I4mm Pb2ZrTiO6(110) [perovskite (100)] on Ibam SiSe2(110), fit 2 / r²SCAN+rVV10 with HSE06 band edges / valence band offset of the film with respect to the substrate 0.330 eV
tetragonal SrTiN2 (001)/cubic GaP (100) / r²SCAN+rVV10 with HSE06 band edges / valence band offset of the film with respect to the substrate -0.581 eV / conduction band offset of the film with respect to the substrate -0.877 eV